Simulation summary

| formula | space group | functional | hydrogenic acceptor binding energy [meV] | effective Bohr radius of a hydrogenic acceptor [Å] | hydrogenic donor ionization energy E<sub>D</sub> [meV] | effective donor Bohr radius a<sub>D</sub> [Å] | total (electronic + ionic) dielectric constant ε<sub>0</sub> for screening of a point charge |
|---|---|---|---|---|---|---|---|
| CaYBiSe<sub>4</sub> | P2/m, monoclinic | r2SCAN+rVV10 | 23.6 | 15.9 | 35.4 | 10.4 | 18.7 |